{"compound": "Ti₄TaNbMoAl₉", "space_group": "Pmmm, no. 47", "method": "r2SCAN+rVV10", "remark": "doubtful: it includes the strain energy of another functional's geometry", "enthalpy of mixing ΔH_mix from the Pmmm end members Ti₄TaNb₂Al₉ and Ti₄TaMo₂Al₉ [meV/atom]": -9.919}